Calculated properties

r2SCAN linear response gives NiCoO2 (R-3m) (transition: Curie) a mean-field Curie temperature by linear response of 552 K, a Curie-Weiss temperature by linear response of -230 K, a magnon bandwidth by linear response of 148 meV and a spin-wave stiffness by linear response of 1551 meV Å².